AgYSeS (space group Cm) by PET-OMAD-S (machine-learned potential) => vt (polycrystal) 1.916 km s⁻¹, Debye temperature (elastic) 222.5 K
AlGaPSb (space group P-4m2) by DFT (PBEsol) => vt (polycrystal) 2.962 km s⁻¹, Debye temperature (elastic) 338.5 K